First-principles data

a free-standing (112) film of 6 cation layers cut from anatase (I41/amd) TiO2, with 1 HF taken up on each face per 29 Å² cell; r2SCAN+rVV10 (remark: not checked against measurements; these methods wrongly put other TiO2 phases below rutile); energy relative to the bulk rutile (P42/mnm) phase and free HF at 0 K 65.7 meV per cation; energy of the crystal that it was cut from relative to the bulk rutile (P42/mnm) phase -4.3 meV per cation